amorphous In-Ga oxide (In:Ga = 3:1), O atom (bonded to 4 In; 2.84 Å from the defect) at interstitial H (charge -1; as a hydroxyl; nearest metals Ga at 2.4 Å, In at 2.6 Å, In at 2.7 Å, In at 2.8 Å and In at 2.9 Å) by r2SCAN (remark: such values missed their lab check; a learned potential made the glass; metals trap two of the electrons, and in HSE06 such forms are almost never as stable as charge +1; includes a lasting rearrangement of the glass) → NQCC C_Q for ¹⁷O 3.42 MHz, asymmetry parameter of the nuclear quadrupole interaction 0.59
In-Ga-O in the amorphous phase (In:Ga at. ratio 1:5), O atom (bonded to 2 In and 2 Ga; 3.95 Å from the defect) at interstitial H (charge +1; as a hydroxyl; nearest metals Ga at 2.4 Å, In at 2.6 Å, Ga at 2.7 Å, Ga at 2.9 Å and Ga at 3.0 Å) by LAK on r²SCAN geometries (remark: such values missed their lab check; a learned potential made the glass) → NQCC C_Q for ¹⁷O 1.75 MHz
amorphous Ga-Zn oxide (Ga:Zn = 1:1), O atom (bonded to 3 Ga; 2.66 Å from the defect) at an O vacancy with one H 2.4 Å away (charge -1; as H on metal; the missing O was bonded to 1 Ga and 2 Zn; the metals nearest to the vacant site are Ga at 1.4 Å, Zn at 1.6 Å, Zn at 1.7 Å, Ga at 3.3 Å and Ga at 3.4 Å) by LAK on r²SCAN geometries (remark: such values missed their lab check; a learned potential made the glass; metals trap two of the electrons) → NQCC C_Q for ¹⁷O 5.33 MHz
amorphous In-Ga oxide (In:Ga = 2:1), O atom (bonded to 3 In and 1 Ga; 3.55 Å from the defect) at an O vacancy (charge 0; the missing O was bonded to 2 In and 1 Ga; nearest metals Ga at 1.6 Å, In at 1.9 Å, In at 2.6 Å, Ga at 3.1 Å and In at 3.6 Å) by LAK on r²SCAN geometries (remark: such values missed their lab check; a learned potential made the glass) → NQCC C_Q for ¹⁷O -2.01 MHz
amorphous In-Ga-Zn-O (In:Ga:Zn = 1:4:1), O atom (bonded to 1 In and 2 Ga; 1.92 Å from the defect) at an O vacancy with one H 2.5 Å away (charge +1; as H on metal; the missing O was bonded to 3 Ga; the metals nearest to the vacant site are Ga at 1.8 Å, Ga at 2.2 Å, Ga at 2.3 Å, Zn at 2.8 Å and Ga at 3.1 Å) by LAK on r²SCAN geometries (remark: such values missed their lab check; a learned potential made the glass) → NQCC C_Q for ¹⁷O 5.43 MHz
amorphous Ga-Zn oxide (Ga:Zn = 1:2), O atom (bonded to 2 Ga and 1 Zn; 3.46 Å from the defect) at interstitial H (charge -1; as a hydroxyl; nearest metals Zn at 2.5 Å, Ga at 2.5 Å, Zn at 2.6 Å, Ga at 2.7 Å and Zn at 2.8 Å) by HSE06 on r²SCAN geometries (remark: such values missed their lab check; a learned potential made the glass; it may ionize in a larger cell; metals trap two of the electrons, and in HSE06 such forms are almost never as stable as charge +1) → NQCC C_Q for ¹⁷O 5.86 MHz
Ga-Zn-O in the amorphous phase (Ga:Zn at. ratio 5:1), O atom (bonded to 3 Ga; 3.79 Å from the defect) at interstitial H (charge -1; as a hydroxyl; nearest metals Ga at 2.3 Å, Zn at 2.4 Å, Ga at 2.6 Å, Ga at 3.1 Å and Zn at 3.2 Å) by HSE06 on r²SCAN geometries (remark: such values missed their lab check; a learned potential made the glass; metals trap two of the electrons) → NQCC C_Q for ¹⁷O 6.69 MHz
amorphous In-Ga-Zn-O (In:Ga:Zn = 2:3:1), O atom (bonded to 1 In and 2 Ga at 1.83 to 2.24 Å), quenched sample no. 4, free of defects by r²SCAN with semicore states (remark: such values missed their lab check; a learned potential made the glass) → NQCC C_Q for ¹⁷O 5.03 MHz
amorphous In-Ga-Zn oxide (In:Ga:Zn = 3:2:1), O atom (bonded to 2 In and 1 Ga at 1.84 to 2.20 Å), defect-free, quenched sample 3 by LAK on r²SCAN geometries (remark: such values missed their lab check; a learned potential made the glass) → NQCC C_Q for ¹⁷O 5.37 MHz
In-Ga-O in the amorphous phase (In:Ga at. ratio 1:2), O atom (bonded to 1 In and 2 Ga; 2.56 Å from the defect) at interstitial H (charge -1; as a hydroxyl; nearest metals Ga at 2.4 Å, Ga at 2.4 Å, Ga at 2.5 Å, In at 2.6 Å and Ga at 3.1 Å) by r2SCAN (remark: such values missed their lab check; a learned potential made the glass; metals trap two of the electrons, and in HSE06 such forms are almost never as stable as charge +1; includes a lasting rearrangement of the glass) → NQCC C_Q for ¹⁷O 5.91 MHz, asymmetry parameter of the nuclear quadrupole interaction 0.39
amorphous Ga-Zn oxide (Ga:Zn = 2:1), O atom (bonded to 2 Ga and 1 Zn; 3.47 Å from the defect) at an O vacancy (charge +2; the missing O was bonded to 2 Ga and 1 Zn; nearest metals Zn at 1.8 Å, Ga at 2.1 Å, Ga at 2.6 Å, Zn at 3.0 Å and Ga at 3.3 Å) by LAK on r²SCAN geometries (remark: such values missed their lab check; a learned potential made the glass) → NQCC C_Q for ¹⁷O 3.93 MHz
amorphous In-Zn oxide (In:Zn = 5:1), O atom (bonded to 4 In; 3.31 Å from the defect) at interstitial H (charge +1; as a hydroxyl; nearest metals In at 2.6 Å, In at 2.7 Å, In at 2.8 Å, In at 2.9 Å and In at 3.0 Å) by r2SCAN (remark: such values missed their lab check; a learned potential made the glass; the sign means little, as η is near 1) → NQCC C_Q for ¹⁷O 2.26 MHz, asymmetry parameter of the nuclear quadrupole interaction 0.95